Calculated properties

Q: What does r2SCAN give for Al2 B8 C2 Ta3 Ti5 in P63/mmc?
A: The G-modulus is 184 GPa and the modulus of elasticity in tension is 432 GPa.

Q: What does r2SCAN give for the (001) surface plane of tungsten silicide (WSi) in P4/nmm?
A: The work function is 4.21 eV.

Q: What does r2SCAN+U give for the (110) surface of Cu2As2O7 in C2/c?
A: The surface formation energy is 0.61 J/m².

Task: estimate the r2SCAN result for the (11-20) surface of Ba3Ca4H12BrCl in P-6.
Answer: surface formation energy 0.42 J/m²